First-principles data

corundum (Al<sub>2</sub>O<sub>3</sub>), Zr<sub>Al</sub> center, charge-neutral, 1 unpaired spin by r2SCAN meta-GGA -> Zr displacement from the ideal lattice site 0.18 Å